* SiO₂(101) (α-cristobalite, single SiOH: 4.9 nm⁻²), surface O atom (bonded to Si, and to Mo of the adsorbate; 0.5 Å below the adsorbate-free surface's top heavy atom) beside the adsorbed product of the step O-Mo(NtBu)2(NMe2)* + H2O → O-Mo(NtBu)2(OH)* + HNMe2 (earlier: Mo(NtBu)2(NMe2)2 binds at O-H and loses NMe2 as HNMe2), coverage 0.61 per nm²: r²SCAN+rVV10 (remark: the product may have lower forms) bond length O-Si 1.61 Å, bond length O-Mo (to the adsorbate) 1.91 Å
* amorphous InGaZnO4 (cooled at 270 K/ps), In atom (with a share of the trapped electrons; neighbours O at 2.22, 2.32 and 2.52 Å; nearest metal Zn at 3.06 Å; 3.89 Å from the defect) at interstitial H (charge -1; as a hydroxyl; nearest metals Zn at 2.4 Å, Ga at 2.4 Å, Ga at 2.8 Å, Ga at 3.4 Å and Ga at 3.6 Å): r2SCAN (remark: a learned potential made the glass; metals trap two of the electrons, and in HSE06 such forms are almost never as stable as charge +1; includes a lasting rearrangement of the glass) gain of s electrons in the atom's sphere (relative to the same atom without the defect) 0.36